{"formula": "tetragonal ordered MnPt5As0.5P0.5", "sg": "I4/mmm, no. 139", "case": "spins ferromagnetic", "xc": "DFT (r2SCAN)", "density of states within about 0.4 eV of the Fermi level [states/eV per atom]": 0.429, "spin polarisation near the Fermi level [%]": 22.02, "largest spin moment on one atom [μB]": 4.283}